Calculated properties

## delafossite copper aluminum oxide (R-3m, #166), biaxially strained by +3% in the (10-10) plane
rigid-ion Morse (force field) results
E_strain: 26.51 meV atom⁻¹
mean in-plane stress (negative in compression): 13.22 GPa